Computed values

With HSE06 on r2SCAN+rVV10 geometries, we obtain for tetragonal (P42/nmc) ZrO2 with Tm on 12.5% of the cation sites and compensating vacancies on 3.12% of the O sites (stress-free, one quasi-random Zr28Tm4O62 cell) (remark: not checked against measurements; 4f levels left out) a highest occupied level relative to that of the polar Pca2_1 phase, aligned at the anions of -0.09 eV and a CBO with respect to the polar Pca21 phase, aligned at the anions of 0.35 eV.

With HSE06 on r2SCAN+rVV10 geometries, we obtain for monoclinic HfO2 of space group P21/c doped with Al (3.12% of cation sites) and Y (3.12% of cation sites), compensated by vacancies on 1.56% of O sites (zero external stress, random alloy modelled by one Hf30AlYO63 SQS) (remark: not checked against measurements) a highest occupied level relative to that of the polar Pca2_1 phase, aligned at the anions of 0.00 eV and a CBO with respect to the polar Pca21 phase, aligned at the anions of 0.14 eV.